Simulation summary

rhombohedral In1 Na1 Se2 (No. 166) was studied in DD-r2SCANH with spin-orbit coupling, where its excess of the least direct gap over the band gap by DD-r2SCANH equals 0.28 eV.